Simulation summary

AlAsIn<sub>3</sub>P<sub>3</sub> in R3m, neutral P vacancy defect, 32-atom cell, from the pure elements by r2SCAN+D3(BJ) (remark: doubtful: it includes the strain energy of another functional's geometry) -> formation energy 3.33 eV
CdHgTe<sub>2</sub> in P3m1, neutral Te vacancy defect (next to 3 Cd and 1 Hg), 36-atom cell, from the pure elements by PET-OMat-S (machine-learned potential) -> formation energy 1.50 eV
GaIn<sub>4</sub>P<sub>2</sub>Sb<sub>3</sub> in Cm, neutral H at an interstitial site, 30-atom cell, from the pure elements by DFT (PBEsol) (remark: doubtful: it includes the strain energy of another functional's geometry) -> formation energy 0.82 eV
LiNaSc<sub>2</sub>Te<sub>4</sub> in P4/mmm, neutral Li vacancy defect, 32-atom cell, from the pure elements by DFT (PBE) -> formation energy 2.24 eV
B2NP in R3m, neutral P vacancy, 52-atom cell, from the pure elements by DFT (PBEsol) -> formation energy 2.02 eV
rutile O<sub>2</sub>Sn, neutral O vacancy defect, 24-atom cell, O-rich by DFT-LDA -> formation energy 4.38 eV
HfS<sub>2</sub>Se<sub>2</sub>Ti in P-3m1, neutral H at an interstitial site, 24-atom cell, from the pure elements by DFT-LDA (remark: doubtful: it includes the strain energy of another functional's geometry) -> formation energy -0.10 eV
Ga6P5As in P3m1, neutral Ga vacancy (site 6 of 6), 36-atom cell, from the pure elements by r2SCAN meta-GGA (remark: doubtful: it includes the strain energy of another functional's geometry) -> formation energy 3.48 eV
AlB<sub>2</sub>N<sub>3</sub> in Cm, neutral antisite Al on the B sublattice, 36-atom cell, from the pure elements by rSCAN (remark: doubtful: it includes the strain energy of another functional's geometry) -> formation energy 0.93 eV
B2 AlIr, neutral Ir vacancy defect, 32-atom cell, Ir-rich by DFT-LDA -> formation energy 1.28 eV
Mo<sub>2</sub>N<sub>5</sub>TaW<sub>2</sub> in P3m1, neutral W vacancy defect (site 1 of 2), 40-atom cell, from the pure elements by DFT (PBE) -> formation energy -1.67 eV
AuCuO in Cmme, neutral Au vacancy defect, 24-atom cell, from the pure elements by MACE-MPA-0 (machine-learned potential) (remark: doubtful: it relaxed to a cell whose proportions differ from the given one's by over 8%) -> formation energy -0.33 eV
CdMgO<sub>3</sub>Zn in Cm, neutral antisite Mg on the Zn sublattice, under +1% of biaxial strain in the (11-20) plane, 24-atom cell, from the pure elements by DFT (PBEsol) -> formation energy -2.84 eV
GaSc<sub>6</sub>Te<sub>2</sub> in P-62m, neutral antisite Te on the Sc sublattice (12-fold site), 27-atom cell, from the pure elements by DFT (PBEsol) -> formation energy 0.12 eV
As<sub>3</sub>GaIn<sub>3</sub>P in R3m, neutral antisite As on the Ga sublattice, 32-atom cell, from the pure elements by MACE-MPA-0+D3(BJ) (machine-learned potential) -> formation energy 1.46 eV
MoN<sub>4</sub>TaW<sub>2</sub> in P3m1, neutral antisite W on the Mo sublattice, 32-atom cell, from the pure elements by DFT-LDA (remark: doubtful: it includes the strain energy of another functional's geometry) -> formation energy 0.20 eV
CaF2-type CoSi<sub>2</sub>, neutral interstitial Co, 24-atom cell, Si-rich by SevenNet-l3i5 (machine-learned potential) -> formation energy 1.33 eV
In3SbBi2 in P3m1, neutral Bi-on-Sb antisite, 24-atom cell, from the pure elements by DFT (PBEsol) -> formation energy 0.24 eV
GeSiW in I4mm, neutral antisite Ge on the Si sublattice, 27-atom cell, from the pure elements by PET-OMat-S (machine-learned potential) -> formation energy 0.56 eV
AlAs<sub>6</sub>GaIn<sub>4</sub> in P1, neutral interstitial Al, 24-atom cell, from the pure elements by PBE+rVV10L (remark: doubtful: it includes the strain energy of another functional's geometry) -> formation energy 2.04 eV
Cu2SSe in P3m1, neutral Se vacancy (site 3 of 3), 36-atom cell, from the pure elements by DFT (PBE) -> formation energy 2.11 eV
SeTeW in Cm, neutral Te vacancy defect (site 2 of 4), 24-atom cell, from the pure elements by r2SCAN+rVV10 (remark: doubtful: it includes the strain energy of another functional's geometry) -> formation energy 3.33 eV
Al<sub>7</sub>BaGeSr in P4mm, neutral O at an interstitial site, 30-atom cell, from the pure elements by DFT (PBE) -> formation energy -4.05 eV
MnZn in Pm-3m, neutral Zn vacancy defect, 32-atom cell, Zn-rich by MACE-MPA-0 (machine-learned potential) -> formation energy 1.62 eV